crystal  system  functional  distance from the Se atom to its nearest neighbour, F (charge +5) [Å]  displacement of the Se atom from the lattice site (charge +5) [Å]  distance from the Se atom to its nearest neighbour, F (charge +4) [Å]  displacement of the Se atom from the lattice site (charge +4) [Å]  distance from the Se atom to its nearest neighbour, F (charge +3) [Å]  displacement of the Se atom from the lattice site (charge +3) [Å]
tetragonal MgF<sub>2</sub>  Se<sub>F</sub> center  r2SCAN  1.79  1.68  1.80  1.68  1.85  1.74